Computed values

Crystal, Space group, System, Functional, Calculated minimum direct band gap [eV]
Al3Ta3N8, Pm, -, HSE06@PBE, 3.774
zirconium germanate, Pmn21, under biaxial strain of -1.5% in the (100) plane, HSE06@PBE, 4.014
hafnium silicate, P-4m2, -, HSE06@PBE, 3.899
AlB3N2As2, Pmm2, -, rSCAN, 1.147